## Mo3AlN5 (space group P-1)
r2SCAN results
volume per atom: 10 Å³ per atom

## SnBiCl5 (space group P21/c)
r2SCAN+rVV10 results
volume per atom: 26 Å³ per atom

## Nb3Al (space group P4/mmm)
r2SCAN results
volume per atom: 17 Å³ per atom

## Co5Zr (space group F-43m)
PBEsol results
volume per atom: 12 Å³ per atom